Q: What does rev-vdW-DF2 give for TiSHCl (space group R3m, no. 160)?
A: The lowest zone-center optical phonon frequency (negative if imaginary) is 194.5 1/cm.

Q: What does vdW-DF2 give for B$_{2}$Al$_{5}$As$_{4}$Bi$_{3}$ (space group R3m, no. 160)?
A: The D(E) averaged from about 0.4 eV below to about 0.4 eV above E$_{F}$ is 0.104 states/eV per atom.

Q: What does r2SCAN give for CuMg$_{2}$ (space group P$\bar{3}$m1, no. 164)?
A: The D(E) averaged from about 0.2 eV below to about 0.2 eV above E$_{F}$ is 0.328 states/eV per atom.

Q: What does GLLB-SC give for CdLi$_{2}$SiS$_{2}$Se$_{2}$ (space group Cc, no. 9) ((001)-plane biaxial strain: +1.5%, cell clamped out of plane)?
A: The computed energy band gap is 3.3 eV.

Task: estimate the r2SCAN result for Ru$_{3}$HfC (space group Pm$\bar{3}$m, no. 221).
Answer: D(E) averaged from about 0.2 eV below to about 0.2 eV above E$_{F}$ 0.270 states/eV per atom

Q: What does HSE06 give for Ni$_{4}$PdIrGe$_{4}$Si$_{2}$ (space group I4mm, no. 107) ((100)-plane biaxial strain: +2.4%, cell clamped out of plane)?
A: The computed energy band gap is 0.0 eV.

Q: What does SOGGA give for AuNi$_{6}$Rh (space group P4/mmm, no. 123)?
A: The net magnetization is 0.6 μB/atom.

Task: estimate the MACE-MPA-0+D3(BJ) (machine-learned potential) result for C$_{3}$H$_{5}$AuClN (space group P2$_{1}$/m, no. 11).
Answer: V/N 13 Å³ per atom

Q: What does SevenNet-l3i5 (machine-learned potential) give for AlCr$_{6}$P (space group Pm$\bar{3}$, no. 200)?
A: The V/N is 12 Å³ per atom.

Q: What does HSE06 give for Bi$_{3}$Pd$_{8}$Sr$_{4}$Sb (space group Fmm2, no. 42) ((010)-plane biaxial strain: +1.5%)?
A: The D(E) averaged from about 0.4 eV below to about 0.4 eV above E$_{F}$ is 0.309 states/eV per atom, the energy relative to the unstrained structure is 3.291 meV/atom and the mean biaxial stress (tension positive) is 1.413 GPa.

Q: What does PBEsol give for ZnGeAs2 (space group P-4m2)?
A: The D(E) averaged from about 0.2 eV below to about 0.2 eV above E$_{F}$ is 0.063 states/eV per atom, the G$_{Hill}$ is 37.27 GPa, the Hill Young's modulus E$_{H}$ is 94.60 GPa, the C11 is 120.2 GPa, the C12 is 32.68 GPa and the C13 is 51.23 GPa.

Task: estimate the rVV10 result for C$_{4}$H$_{8}$N$_{2}$O$_{4}$ (space group C2/m, no. 12).
Answer: formation enthalpy -0.6 eV per atom

Q: What does optB86b-vdW give for Bi$_{4}$InSe$_{7}$ (space group P$\bar{3}$m1, no. 164) (remark: doubtful: it includes the strain energy of another functional's geometry)?
A: The formation enthalpy is -0.4 eV per atom.

Q: What does non-SCC DFTB (tight binding) give for low quartz (silicon(IV) oxide)?
A: The E − E(Fd$\bar{3}$m) is -28.78 meV/atom.

Task: estimate the r2SCAN result for Sn$_{2}$Au$_{3}$Ag$_{3}$ (space group R3m, no. 160).
Answer: D(E) averaged from about 0.2 eV below to about 0.2 eV above E$_{F}$ 0.230 states/eV per atom

Q: What does r2SCAN give for MgLa2Cu3Al4 (space group P-4m2) (-2.4% biaxial strain in the (100) plane)?
A: The V/N is 19 Å³ per atom.